Calculated properties

tetragonal PdAgSn4 (No. 123) was studied in WC, where its volume per atom equals 23.6 A^3/atom.
hexagonal RbCuSe (No. 194) was studied in HSE12, where its volume per atom equals 26.3 A^3/atom.